With r²SCAN+rVV10, we obtain for a surface O atom (bonded to Si, and to Sn of the adsorbate; accepting an H bond from O; 0.4 Å below the adsorbate-free surface's top heavy atom) beside the adsorbed product of the step O-H* + Sn(NMe2)4 → O-Sn(NMe2)3* + HNMe2 on OH-terminated amorphous SiO2 (4.1 OH nm⁻²) (0.69 nm⁻² coverage) (remark: one small patch, and a learned potential made the glass; the surface is metastable, as it has a lower form; the product may have lower forms) an oxygen–silicon bond length of 1.61 Å, a d(O–Sn_ads) of 2.01 Å and a d(H···A) of the H-bond accepted from O of 1.84 Å.